DFT results

| Formula | Space group | Case | Functional | Remark | Result |
|---|---|---|---|---|---|
| amorphous In-Zn mixed oxide with a molar In-to-Zn ratio of 1:5 | - | Zn atom (bonded to 4 O; 2.41 Å from the defect) at an O vacancy (charge +2; the missing O was bonded to 4 Zn; nearest metals Zn at 2.1 Å, Zn at 2.4 Å, Zn at 2.5 Å, Zn at 3.1 Å and Zn at 3.2 Å) | DFT-r2SCAN | such values missed their lab check; a learned potential made the glass; includes a lasting rearrangement of the glass | zinc-67 quadrupolar coupling C_Q 40.6 MHz; asymmetry η_Q of the quadrupole coupling tensor 0.43 |
| amorphous indium gallium zinc oxide with an atomic ratio of In:Ga:Zn = 3:2:1 | - | Ga atom (bonded to 4 O; 3.72 Å from the defect) at interstitial H (charge +1; as a hydroxyl; nearest metals In at 2.3 Å, In at 2.5 Å, In at 2.6 Å, Zn at 2.7 Å and In at 2.8 Å) | DFT-r2SCAN | not checked against measurements; a learned potential made the glass; without the cell's charged background, about 0.2 eV higher per unit of positive charge; with the core hole its sign may differ | Ga 1s binding energy shift in the initial-state approximation, relative to the Ga mean in the pristine film -0.12 eV; initial-state Ga 1s core-level binding energy shift relative to the same atom in the defect-free structure 0.06 eV |
| amorphous SiO2 with a free OH density of 1.4 nm⁻² | - | etch step (*O)3Si(OH) + H2O(g) + H2O(g) → (*O)2Si(OH)2 + *OH + H2O(g) (H2O breaking the Si-O back bond, with a second H2O as the proton's relay), surface Si with pre-reaction bonds to O of 1.62, 1.63, 1.65 and 1.66 Å, of which the 1.66 Å one breaks, lateral cell area 1.45 nm² | r²SCAN+rVV10 | one patch of a glass that a learned potential made; one site of one small amorphous model; the surface is metastable, as it has a lower form; charges from the smooth valence density | net atomic charge of the reacting Si in the TS from Bader analysis 3.23 e |
| V_O defect in the vicinity of the interface between HfO2/SiO2 and Si0.75Ge0.25(001) coherently strained to Si | - | 2.6 Å into the amorphous SiO2 from interface 1, the upper (001) face of Si0.75Ge0.25 against SiO2, total charge 0, reaction: among the atoms of Si-Si + H2O, a step that breaks Si-H and O-H and forms Si-H and O-H | DFT-r2SCAN | one path at one site in one model; not checked against measurements | E_FS − E_IS 0.01 eV |
| halite-type Zn0.67Mg0.33O with beryllium replacing 4.17% of the host cations | - | 0 GPa, Zn30Mg16Be2O48 quasirandom supercell, single configuration | r²SCAN+rVV10 | not checked against measurements | lattice constant a 4.230 Å |
| [Au(C3H2O4)(OH)(H2O)] species in an aqueous medium | - | square planar, singlet, ligand bound by 2 carboxyl O; ligand, in any protonation state: malonate | B3LYP-D4/C-PCM with no outer waters | - | bond distance d(O–H) for the H with the most positive atomic charge 0.978 Å; vibrational zero-point energy 248.0 kJ mol⁻¹; co-ordination number of the gold centre 4 |
| monoclinic hafnium oxide | P2_1/c, No. 14 | oxygen divacancy (V_O–V_O), on O bonded to 4 Hf at 2.20 Å on average and O bonded to 3 Hf at 2.08 Å on average, magnetization 1 μB per cell at charge +1 and 0 μB per cell at charge 0 | DFT-r2SCAN | this method missed its lab check | (1+/0) thermodynamic transition level above the valence band edge 3.40 eV; donor ionization energy (1+/0) 1.19 eV |
| NbC (niobium carbide) | Fm-3m, No. 225 | Os dissolved, chemical-potential range limited by precipitation of the pure elements or by vacancies forming spontaneously, without other compounds as competing phases | DFT-r2SCAN | not checked against measurements; this route is in doubt | activation energy for interstitial diffusion at equilibrium under Nb-rich conditions, referenced to the most stable site 7.49 eV; activation energy for interstitial diffusion at equilibrium under C-rich conditions, referenced to the most stable site 7.56 eV |
| amorphous indium gallium zinc oxide with an atomic ratio of In:Ga:Zn = 3:1:1 | - | O atom (bonded to 3 In and 1 Zn; 3.09 Å from the defect) at an O vacancy holding one H (charge +1; as H on metal; the missing O was bonded to 3 In and 1 Zn; nearest metals In at 2.1 Å, In at 2.2 Å, Zn at 2.6 Å, In at 2.7 Å and Zn at 2.9 Å) | DFT-r2SCAN | such values missed their lab check; a learned potential made the glass | ¹⁷O QCC (C_Q) 1.47 MHz; asymmetry η_Q of the quadrupole coupling tensor 0.81 |
| NH3-assisted hydrolysis of the Ge–Ge bond in the germanium cluster model GeH(OH)2-GeH3 in aqueous solution | - | extra explicit waters: 3, etchant: 1 M, mechanism: associative | LC-ωPBE-D3(BJ)/SMD//B3LYP-D4 | this method missed its lab check | Gibbs free energy of the reactant complex relative to the separated reactants at 25 °C 20.7 kJ mol⁻¹; G(first intermediate, adduct) − G(separated reactants) at 25 °C 56.1 kJ mol⁻¹; Gibbs free energy ΔG at 25 °C of the second transition state, in which the Ge–Ge bond breaks, referenced to infinitely separated reactants 114.1 kJ mol⁻¹; G(INT2) − G(separated reactants) at 25 °C (bond broken, new group on the center) 104.4 kJ mol⁻¹; ΔG(TS3, H transfer) vs. separated reactants at 25 °C 113.1 kJ mol⁻¹; free energy of the product complex with respect to the isolated reactants at 25 °C 11.7 kJ mol⁻¹ |
| SiH2I2 adsorbed on θ-TaN(0001), with a full layer of NH in the places of the next N | - | coverage 1.12 per nm², reacted: split into SiH2I (on N) and I (unbound), 1 I-Si bond opened | r²SCAN+rVV10 | not checked against measurements; an idealized termination; other products may be lower | reaction energy for chemisorption from the gas, with reaction at the surface (negative = exothermic) -0.72 eV |
| zinc-blende ZnS | F-43m | Al on Zn's site next to a vacancy of Zn, in its lowest form at each charge | DFT-r2SCAN | not checked against measurements | lowest of the three principal elastic dipole components, charge -1, Fermi level pinned to the VBM (positive = lattice dilation) -4.7 eV; second-largest principal value of the elastic dipole tensor P_ij at q = -1 with the Fermi level at the valence band edge (positive sign for expansion) -4.6 eV; largest principal elastic dipole component, q = -1, Fermi level referenced to and set at the VBM (positive sign for lattice dilation) -4.0 eV |
| cassiterite (tin dioxide) | - | mercury incorporated on the tin sublattice (Hg_Sn), charge -1, spin 1/2, about C2h symmetry, nucleus: O with 2 Sn at 2.03 Å and 1 Hg at 2.18 Å, 2.18 Å from the atom with the most spin, mean of 2 alike | r²SCAN on HSE06 geometries | - | nuclear quadrupole coupling constant of ¹⁷O 7.63 MHz; spin density integrated over the atom's Voronoi cell 0.167 electrons |
| 4H-silicon carbide | - | sulfur incorporated on the silicon sublattice (S_Si), 4H polytype, charge -1, spin 1/2, on the quasi-cubic site of Si, about Cs symmetry, nucleus: C with 3 Si at 1.86 to 1.88 Å and 1 S at 1.92 Å, with the most spin, mean of 2 alike | PBEsol on HSE06 geometries | - | isotropic HFCC for ¹³C 95.6 MHz; dipolar part of the ¹³C hyperfine interaction, (A∥ − A_iso)/2 13.7 MHz; spin density integrated over the atom's Voronoi cell 0.163 electrons |
| sapphire (alumina) | - | hafnium–yttrium defect pair (Hf_Al–Y_Al), charge 0, spin 1/2, about C3 symmetry, nucleus: Hf with 6 O at 2.04 to 2.14 Å, part of the defect and with the most spin | DFT-HSE06 | - | spin density integrated over the atom's Voronoi cell 0.521 electrons; net s-electron spin within the atom's projector augmented-wave sphere 0.005 electrons; l = 1 component of the spin population in the atom's PAW sphere 0.003 electrons; d-projected spin magnetization within the atom's PAW sphere 0.492 electrons |
| Ge on Ga's site with added H near the interface of SiO2 on the polar faces of GaN | - | 3.2 Å into the GaN from interface 1, the Ga face, (0001), of GaN against SiO2 | DFT-HSE06 | one site in one model | net magnetic moment (spin only) in charge state 0 0.00 Bohr magnetons |